Simulation summary

gaseous Ni(Me-amd)(SiH3), Me-amd: N,N'-dimethylacetamidinate; PW6B95-D3(BJ)//ωB97X-D3(BJ) (remark: the singlet is spin-contaminated, so the true gap may be twice this); E(singlet) − E(triplet) 21.7 kJ mol⁻¹
gaseous Mo(CH3O)2Cl2; PW6B95-D3(BJ)//ωB97X-D3(BJ) (remark: the singlet is spin-contaminated, so the true gap may be twice this); E(singlet) − E(triplet) 32.5 kJ mol⁻¹
gaseous Co(OH)(CO)2; r2SCAN-D4//ωB97X-D3(BJ) (remark: the singlet is spin-contaminated, so the true gap may be twice this); E(singlet) − E(triplet) 22.5 kJ mol⁻¹
gaseous Co(cyclo[C(CHCH3)CHCHCHCH])(EtCp); PW6B95-D3(BJ)//ωB97X-D3(BJ); E(singlet) − E(triplet) 30.1 kJ mol⁻¹
gaseous Rh(CH3S)Cl2; r2SCAN-D4//ωB97X-D3(BJ) (remark: the singlet is spin-contaminated, so the true gap may be twice this); E(singlet) − E(triplet) 17.8 kJ mol⁻¹
gaseous Ni(N(CH3)2)(acac), acac: acetylacetonate; PBE0-D3(BJ)//ωB97X-D3(BJ) (remark: the singlet is spin-contaminated, so the true gap may be twice this); E(singlet) − E(triplet) 32.7 kJ mol⁻¹
gaseous Rh(SiClF2)Cl2; ωB97M-V//ωB97X-D3(BJ); E(singlet) − E(triplet) 0.8 kJ mol⁻¹